Calculations on Sc3Se3S (Pm-3m, No. 221) with r2SCAN+rVV10 yield a volume per atom of 21.4 A^3/atom.

Calculations on Sc2Ir2B (Cmcm, No. 63) with r²SCAN yield a volume per atom of 14.5 A^3/atom.

Calculations on Cu2VO3 (P-1) with r2SCAN+U yield a volume per atom of 11.2 A^3/atom.

With r2SCAN+rVV10, we obtain for InSn2Sb (Pmmn) a volume per atom of 35.0 A^3/atom.

Calculations on NbCuAu3As3 (P-6m2) with r2SCAN+rVV10 yield a volume per atom of 18.1 A^3/atom.

Calculations on YBiO (P4/mmm, No. 123) (no spin) with r2SCAN+rVV10 yield a volume per atom of 21.7 A^3/atom.

Calculations on NiAu4S3 (C2/m, No. 12) with r2SCAN+rVV10 yield a volume per atom of 24.9 A^3/atom.

With r²SCAN, we obtain for AuIrO4 (P42/m) a volume per atom of 15.2 A^3/atom.

With r²SCAN, we obtain for Mn5AgGe4 (Pmm2, No. 25) a volume per atom of 16.6 A^3/atom.

With r²SCAN, we obtain for Sr4Ti3VN8 (P4mm, No. 99) a volume per atom of 14.3 A^3/atom.

Calculations on InAlO3 (Pnma, No. 62) with HSE yield a volume per atom of 9.7 A^3/atom.

With r²SCAN, we obtain for Nb2B3S (P-3m1, No. 164) a volume per atom of 11.8 A^3/atom.